Calculated properties

crystal	symmetry	system	functional	remark	result
gas-phase DI process e⁻ + RuCl2(CO)2 → 2e⁻ + RuCl2(CO)⁺ + CO	-	-	PBE0-D3(BJ)//ωB97X-D3(BJ)	not checked against measurements; a ground state's spin is unsure	thermochemical threshold energy at 0 K 10.86 eV
Ag(100) surface carrying 3.0 adsorbed bromine atoms per nm², with no termination before adsorption	-	1.33 nm² cell	r2SCAN+rVV10	-	number of broken back bonds in the cell 0.0
3C-SiC	-	substitutional Na impurity at the Si site, in the growth that favours it most, with chemical potentials relative to the elements of 0 eV for Na and -0.59 eV for Si	r2SCAN with HSE06 band edges	not converged with the cell's size; not checked against measurements	formation energy with Fermi level at valence band top (charge 0) 6.39 eV; formation energy with Fermi level at valence band top (charge -1) 8.20 eV; formation energy with Fermi level at valence band top (charge -2) 10.39 eV; formation energy with Fermi level in mid gap 6.39 eV
interstitial Sb atom in organosilicate glass (SiCOH) with a single methyl group per Si	-	charge 0, mean over cells' lowest sites	HSE06 on r2SCAN geometries	not checked against measurements; the glass is a bond-switching model	solution energy (against a free Sb atom) -0.20 eV
H2S on GaN(0001) where each top Ga atom carries either NH2 (three in four) or NH3 (one in four)	-	coverage 0.95 per nm², intact	RPA+rSE@PBEsol//r2SCAN+rVV10	not checked against measurements; the slab has an unscreened polarization field	adsorption energy (negative if bound) -0.22 eV
the (11-24) twin boundary in WC-type WC	-	-	LAK + Landauer transport	the same calculation in r2SCAN missed its lab check on pure metals' clean boundaries; a lower structure may exist	specific resistance 9.66 fΩ m²; mean electron reflection probability 66.3 %; Landauer conductance per area 0.06861 ×10¹⁵ S/m²
clean Si(001)-2×1	-	reaction AsH2C(CH3)3(g) → AsHC(CH3)3* + H* (dissociative adsorption; AsHC(CH3)3 goes to the Si atom and H to the Ge atom) at neighbouring atoms of two dimers in one row (bare Si and bare Ge), 2.36 nm² cell	r2SCAN+rVV10	not checked against measurements	adsorption energy before reaction (negative if bound) -1.47 eV
breaking of the Sn-O bond in a cluster model of SnO2, Sn(OH)3-OSn(OH)3, by aqueous H2O2 along a pathway that preserves the latter's O-O bond	-	3 further explicit waters, etchant at 1 mol/L, a path on which the metal first binds the new group	r2SCAN-D4/SMD//B3LYP-D4	this method missed its lab check; includes the metal's uptake of water; the metal may hold too few waters; forms with a further bridge, which can be much lower, were left out	Gibbs energy of the reactant complex relative to the separated reactants (25 °C) -88.7 kJ/mol; Gibbs energy of the first transition state relative to the separated reactants (Sn-O forms, 25 °C) -48.7 kJ/mol; Gibbs energy of the first intermediate relative to the separated reactants (with the bond whole and a new group other than water on the metal, 25 °C) -92.6 kJ/mol; Gibbs energy of the second transition state relative to the separated reactants (H transfer, 25 °C) -70.7 kJ/mol; Gibbs energy of the second intermediate relative to the separated reactants (with the bond whole and a new group other than water on the metal, 25 °C) -82.9 kJ/mol; Gibbs energy of the third transition state relative to the separated reactants (Sn-O breaks, 25 °C) -43.7 kJ/mol
CCCC adspecies on the Al termination of CuAl2(001) (theta phase)	-	-	RPBE//rev-vdW-DF2	the same calculation in rev-vdW-DF2 missed its lab check	formation energy (against CH4(g) and H2(g)) 8.17 eV
third transition state in the aqueous cleavage of the Si-Ge bond of SiH(GeH3)(SiH3)-GeH3 (a cluster model of SiGe) by F⁻	-	3 further explicit waters, etchant at 1 mol/L, associative path; at this point: Si-O forms and H transfer	B3LYP-D4/C-PCM	-	Si-Ge distance (bond to the leaving group) 4.322 Å; magnitude of the imaginary frequency 1295 cm-1; Si-O distance (forming bond) 2.048 Å; angle between the forming bond and the bond to the leaving group 41 degrees
clean Ru(0001)	-	C atom (bonded to 3 H and Si; one of 2 alike) of intact adsorbed SiMe2(NMe2)2, coverage 0.99 per nm²	r2SCAN on r2SCAN+rVV10 geometries	the hole is probably overscreened in this small cell	Bader charge of C (with the core hole, counting its charge) -1.46 e; adsorbate's gain of Bader electrons with the core hole (which overstates the charge transfer) 0.48
EtOH adsorbed on α-quartz SiO2(0001) with 9.7 geminal silanols per nm²	-	coverage 0.70 per nm², intact	r2SCAN+rVV10	this method missed its lab check	adsorption energy (negative if bound) -0.70 eV
elementary step SiI2OCH3* + * → CH3O* + SiI2* on Si-terminated TaSi2(10-12)	-	-	optB88-vdW//rev-vdW-DF2	the same calculation in rev-vdW-DF2 missed its lab check	activation barrier from the adsorbed reactant 0.24 eV
interstitial H near the interface of pseudomorphic Si0.5Ge0.5 on Si(001)	-	4.1 Å into the Si from interface 1, bonded to 2 Si at charge +1, bonded to 1 Si at charge -1, Fermi level at the VBM of Si0.5Ge0.5, against H2 molecules	HSE06 hybrid DFT	one site in one model; not checked against measurements	formation energy (charge +1) 1.38 eV; formation energy (charge 0) 1.78 eV; formation energy (charge -1) 1.91 eV
a free-standing (011) film of 8 cation layers cut from polar orthorhombic (Pca21) ZrO2	-	polar axis c, with 2 H2O taken up on each face per 38 Å² cell	PBEsol on r2SCAN+rVV10 geometries	not checked against measurements; includes the effect of the field from its faces' net charge; it may have no barrier to the lower form; only metastable	excess energy per surface area (mean of both faces, relative to the crystal and free H2O at 0 K) 0.283 J/m²; energy relative to the bulk monoclinic (P21/c) phase and free H2O at 0 K 135.9 meV per cation
Rh6Sn5B2	P-62m, hexagonal	r2SCAN structure	PBEsol + Boltzmann transport with a constant mean free path	the same calculation in r2SCAN missed its lab check	apparent carrier density from the size of the mean Hall coefficient at 295 K 3.84 ×10²² cm⁻³; Hall mobility at 295 K per nm of mean free path 0.699 cm²/(V s)
amorphous indium gallium zinc oxide with an atomic ratio of In:Ga:Zn = 1:1:2	-	Zn atom (neighbours O at 1.94, 1.97 and 2.09 Å; H at 1.67 Å; nearest metal Zn at 2.63 Å; 1.67 Å from the defect) at an O vacancy holding one H (charge +1; as H on metal; the missing O was bonded to 1 In and 2 Zn; nearest metals Zn at 1.8 Å, Zn at 1.9 Å, In at 2.8 Å, Zn at 2.8 Å and Zn at 3.3 Å)	r2SCAN meta-GGA	not checked against measurements; a learned potential made the glass; without the cell's charged background, about 0.2 eV higher per unit of positive charge; with the core hole its sign may differ	initial-state Zn 1s binding-energy shift (relative to its element's mean in the defect-free film) 0.62 eV; initial-state Zn 1s binding-energy shift (relative to the same atom without the defect) 0.70 eV
aqueous oxidation of the Si-H bond of Si(AsH2)(SiH3)(OH)-H (a cluster model of silicon with arsenic) by H2O2	-	3 further explicit waters, etchant at 1 mol/L, multistep oxidation	LC-ωPBE-D3(BJ)/SMD//B3LYP-D4	this method missed its lab check	Gibbs energy of the reactant complex relative to the separated reactants (25 °C) 21.6 kJ/mol; Gibbs energy of the intermediate relative to the separated reactants (adduct, 25 °C) 76.3 kJ/mol; Gibbs energy of the second transition state relative to the separated reactants (H-O forms, Si-H breaks, O-O breaks and H transfer, 25 °C) 142.0 kJ/mol; Gibbs energy of the product complex relative to the separated reactants (25 °C) -422.2 kJ/mol
InGaZnO4 (amorphous, quench rate = 270 K/ps)	-	O atom (bonded to 2 Ga and 1 Zn; 3.57 Å from the defect) at an O vacancy (charge 0; the missing O was bonded to 1 Ga and 2 Zn; nearest metals Ga at 1.5 Å, Zn at 1.7 Å, Zn at 1.9 Å, Ga at 2.7 Å and Ga at 2.7 Å)	r2SCAN meta-GGA	not checked against measurements; a learned potential made the glass; includes a lasting rearrangement of the glass; with the core hole its sign may differ	initial-state O 1s binding-energy shift (relative to its element's mean in the defect-free film) 0.00 eV; initial-state O 1s binding-energy shift (relative to the same atom without the defect) 0.01 eV
Ni3Al	Pm-3m, cubic	interstitial Cl diffusion, at the highest saddle for diffusion in three dimensions, Cl next to 3 Ni and 1 Al	r2SCAN meta-GGA	run without spin, though r2SCAN would give the crystal moments; rough, from a coarse k-mesh	relaxation volume 23.7 Å³
the reaction MoOCl2* → MoCl2* + O* on Mo(321)	-	-	rev-vdW-DF2	this method puts whole depositions too far uphill	reaction energy (each species adsorbed separately) -0.48 eV
reaction Al(N(CH3)2)2(Cp)* → Al(N(CH3)2)2* + (Cp)* on Al-terminated Al3Ti(110)	-	-	RPBE//rev-vdW-DF2	the barrier may be too low, as DFT didn't follow the whole path	activation barrier from the adsorbed reactant 0.39 eV; energy of the transition state relative to the gas-phase reactant -0.35 eV
amorphous indium gallium zinc oxide with an atomic ratio of In:Ga:Zn = 1:1:4	-	Zn atom (bonded to 4 O; 2.50 Å from the defect) at an O vacancy holding two H (charge +2; as one H on metal and a hydroxyl; the missing O was bonded to 1 In and 3 Zn; nearest metals Zn at 1.9 Å, Zn at 2.0 Å, Zn at 2.4 Å, In at 2.6 Å and Ga at 3.1 Å)	r2SCAN meta-GGA	not checked against measurements; a learned potential made the glass; without the cell's charged background, about 0.2 eV higher per unit of positive charge; with the core hole its sign may differ	initial-state Zn 1s binding-energy shift (relative to its element's mean in the defect-free film) -0.21 eV; initial-state Zn 1s binding-energy shift (relative to the same atom without the defect) 0.14 eV
isolated C⁰–Rb⁰ atom pair	-	lowest electronic state found, relative to the separate atoms	scalar-relativistic LDA	not checked against measurements	interaction energy (0.4 Å apart) 929.2 eV; interaction energy (0.45 Å apart) 672.6 eV; interaction energy (0.5 Å apart) 499.2 eV; interaction energy (0.6 Å apart) 294.1 eV; interaction energy (0.7 Å apart) 182.6 eV; interaction energy (0.8 Å apart) 113.6 eV